Calculated properties

1. V7Sn (I4/mmm), (110) surface, ending in 4 V over V3Sn: DFT (r2SCAN) work function 3.78 eV
2. BaPd2As2 (No. 123), (101) surface plane, top layer Pd, then As: DFT (r2SCAN) work function 3.74 eV
3. Hf6Co16Si7 (Fm-3m), (110) surface, ending in 2 Co over 2 Hf: DFT (r2SCAN) work function 4.31 eV
4. SrMg2PtAu (I4mm), (001) surface, ending in Au over 2 Mg: DFT (r2SCAN) work function 4.08 eV
5. Pr5GeSi2 (No. 140), (101) surface plane, top layer a half layer of Pr, then Pr and Si: DFT (r2SCAN) work function 2.71 eV
6. Mn (No. 217), (211) surface plane, top layer 6 Mn, then 2 Mn: DFT (r2SCAN) work function 3.95 eV; vs observed: Mn (I-43m): work function = 4.1 eV (photoelectric)
7. Y3Ni4Al2 (C2/m), (001) surface, ending in Y over Ni: DFT (r2SCAN) work function 2.88 eV
8. EuPtAs (No. 109), (001) surface plane, top layer Pt, then Eu: DFT (r2SCAN) work function 3.92 eV
9. Y3MgAgAu2Ga2 (No. 38), (102) surface plane, top layer MgAg, then Y: DFT (r2SCAN) work function 3.75 eV
10. Ti3Mn2RuSi3 (No. 38), (131) surface plane, top layer MnSi, then Ti: DFT (r2SCAN) work function 4.40 eV
11. Sr4Mn3Ge3O15 (No. 176), (10-10) surface plane, top layer 2 O, then 2 Mn: DFT (r2SCAN) work function 5.10 eV
12. UTcC2 (No. 62), (100) surface plane, top layer UTc, then C: DFT (r2SCAN) work function 3.62 eV
13. SrAu2Si2 (No. 139), (001) surface plane, top layer Sr, then Si: DFT (r2SCAN) work function 2.29 eV
14. Ti3NbN4 (No. 221), (100) surface plane, top layer Ti2N2, then TiNbN2: DFT (r2SCAN) work function 2.90 eV
15. YMgZn (P-62m), (0001) surface, ending in Y3Zn over Mg3Zn2: DFT (r2SCAN) work function 3.06 eV
16. 51R-SiC, (01-12) surface plane, top layer a half layer of Si2C2, then Si2C2 and Si3C3: DFT (r2SCAN) work function 4.92 eV; vs observed: SiC (phase not stated): work function = 3.5 eV (effective Richardson value, thermionic emission)